Crystal	System	Method	Remark	Result
gaseous GaMe(OAc)	name: (acetato)(methyl)gallium	G0W0@ωB97X-D3(BJ)//ωB97X-D3(BJ)	not checked against measurements	EB of occupied level 1 (numbered from the HOMO, degenerate levels grouped) 7.7 eV; EB of occupied level 2 (numbered from the HOMO, degenerate levels grouped) 10.6 eV; EB of occupied level 3 (numbered from the HOMO, degenerate levels grouped) 11.1 eV; EB of occupied level 4 (numbered from the HOMO, degenerate levels grouped) 11.3 eV; EB of occupied level 5 (numbered from the HOMO, degenerate levels grouped) 11.5 eV; EB of occupied level 6 (numbered from the HOMO, degenerate levels grouped) 13.4 eV
gaseous P(iPr)Cl2	name: dichloro(isopropyl)phosphine	G0W0@ωB97X-D3(BJ)//ωB97X-D3(BJ)	-	EB of occupied level 1 (numbered from the HOMO, degenerate levels grouped) 9.6 eV; EB of occupied level 2 (numbered from the HOMO, degenerate levels grouped) 11.6 eV; EB of occupied level 3 (numbered from the HOMO, degenerate levels grouped) 11.9 eV; EB of occupied level 4 (numbered from the HOMO, degenerate levels grouped) 12.8 eV; EB of occupied level 5 (numbered from the HOMO, degenerate levels grouped) 12.8 eV; EB of occupied level 6 (numbered from the HOMO, degenerate levels grouped) 13.4 eV
gaseous ZnEt(tBu)	name: (tert-butyl)(ethyl)zinc	G0W0@ωB97X-D3(BJ)//ωB97X-D3(BJ)	-	EB of occupied level 1 (numbered from the HOMO, degenerate levels grouped) 8.3 eV
gaseous Si(CH2Ph)Cl3	name: (benzyl)trichlorosilane	G0W0@ωB97X-D3(BJ)//ωB97X-D3(BJ)	-	EB of occupied level 1 (numbered from the HOMO, degenerate levels grouped) 9.0 eV; EB of occupied level 2 (numbered from the HOMO, degenerate levels grouped) 9.3 eV; EB of occupied level 3 (numbered from the HOMO, degenerate levels grouped) 11.7 eV; EB of occupied level 4 (numbered from the HOMO, degenerate levels grouped) 11.7 eV; EB of occupied level 5 (numbered from the HOMO, degenerate levels grouped) 12.0 eV; EB of occupied level 6 (numbered from the HOMO, degenerate levels grouped) 12.4 eV
gaseous ZrF3(NH2)	name: amidotrifluorozirconium	G0W0@ωB97X-D3(BJ)//ωB97X-D3(BJ)	not checked against measurements	EB of occupied level 1 (numbered from the HOMO, degenerate levels grouped) 10.7 eV; EB of occupied level 2 (numbered from the HOMO, degenerate levels grouped) 13.8 eV; EB of occupied level 3 (numbered from the HOMO, degenerate levels grouped) 14.7 eV; EB of occupied level 4 (numbered from the HOMO, degenerate levels grouped) 15.2 eV; EB of occupied level 5 (numbered from the HOMO, degenerate levels grouped) 15.5 eV; EB of occupied level 6 (numbered from the HOMO, degenerate levels grouped) 15.9 eV
gaseous HfCl3(NH3)	name: amminetrichlorohafnium	G0W0@ωB97X-D3(BJ)//ωB97X-D3(BJ)	not checked against measurements	EB of occupied level 1 (numbered from the HOMO, degenerate levels grouped) 6.8 eV; EB of occupied level 2 (numbered from the HOMO, degenerate levels grouped) 11.4 eV; EB of occupied level 3 (numbered from the HOMO, degenerate levels grouped) 11.8 eV; EB of occupied level 4 (numbered from the HOMO, degenerate levels grouped) 12.1 eV; EB of occupied level 5 (numbered from the HOMO, degenerate levels grouped) 12.4 eV; EB of occupied level 6 (numbered from the HOMO, degenerate levels grouped) 12.5 eV
gaseous MoS	name: molybdenum monosulfide	G0W0@ωB97X-D3(BJ)//ωB97X-D3(BJ)	not checked against measurements	EB of occupied level 1 (numbered from the HOMO, degenerate levels grouped) 7.2 eV; EB of occupied level 2 (numbered from the HOMO, degenerate levels grouped) 8.1 eV; EB of occupied level 3 (numbered from the HOMO, degenerate levels grouped) 9.1 eV; EB of occupied level 4 (numbered from the HOMO, degenerate levels grouped) 9.3 eV; EB of occupied level 5 (numbered from the HOMO, degenerate levels grouped) 9.8 eV; EB of occupied level 6 (numbered from the HOMO, degenerate levels grouped) 10.0 eV
gaseous SiCl	name: chlorosilylidyne radical	G0W0@ωB97X-D3(BJ)//ωB97X-D3(BJ)	not checked against measurements	EB of occupied level 1 (numbered from the HOMO, degenerate levels grouped) 7.5 eV; EB of occupied level 2 (numbered from the HOMO, degenerate levels grouped) 11.3 eV; EB of occupied level 3 (numbered from the HOMO, degenerate levels grouped) 12.0 eV; EB of occupied level 4 (numbered from the HOMO, degenerate levels grouped) 12.5 eV; EB of occupied level 5 (numbered from the HOMO, degenerate levels grouped) 12.8 eV; EB of occupied level 6 (numbered from the HOMO, degenerate levels grouped) 16.0 eV
gaseous TiCp2	name: bis(cyclopentadienyl)titanium	G0W0@ωB97X-D3(BJ)//ωB97X-D3(BJ)	not checked against measurements	EB of occupied level 1 (numbered from the HOMO, degenerate levels grouped) 5.9 eV; EB of occupied level 2 (numbered from the HOMO, degenerate levels grouped) 6.4 eV; EB of occupied level 3 (numbered from the HOMO, degenerate levels grouped) 8.6 eV; EB of occupied level 4 (numbered from the HOMO, degenerate levels grouped) 8.9 eV; EB of occupied level 5 (numbered from the HOMO, degenerate levels grouped) 12.5 eV; EB of occupied level 6 (numbered from the HOMO, degenerate levels grouped) 13.0 eV
gaseous IrCp(C2Me2)	name: (2-butyne)(cyclopentadienyl)iridium	G0W0@ωB97X-D3(BJ)//ωB97X-D3(BJ)	not checked against measurements	EB of occupied level 1 (numbered from the HOMO, degenerate levels grouped) 7.9 eV; EB of occupied level 2 (numbered from the HOMO, degenerate levels grouped) 7.9 eV; EB of occupied level 3 (numbered from the HOMO, degenerate levels grouped) 8.0 eV; EB of occupied level 4 (numbered from the HOMO, degenerate levels grouped) 9.0 eV; EB of occupied level 5 (numbered from the HOMO, degenerate levels grouped) 9.9 eV; EB of occupied level 6 (numbered from the HOMO, degenerate levels grouped) 10.9 eV
gaseous SnH2I2	name: dihydridodiiodotin	G0W0@ωB97X-D3(BJ)//ωB97X-D3(BJ)	-	EB of occupied level 1 (numbered from the HOMO, degenerate levels grouped) 9.8 eV
gaseous TeF3	name: tellurium trifluoride	G0W0@ωB97X-D3(BJ)//ωB97X-D3(BJ)	not checked against measurements	EB of occupied level 1 (numbered from the HOMO, degenerate levels grouped) 10.6 eV; EB of occupied level 2 (numbered from the HOMO, degenerate levels grouped) 12.6 eV; EB of occupied level 3 (numbered from the HOMO, degenerate levels grouped) 13.1 eV; EB of occupied level 4 (numbered from the HOMO, degenerate levels grouped) 14.3 eV; EB of occupied level 5 (numbered from the HOMO, degenerate levels grouped) 14.6 eV; EB of occupied level 6 (numbered from the HOMO, degenerate levels grouped) 14.9 eV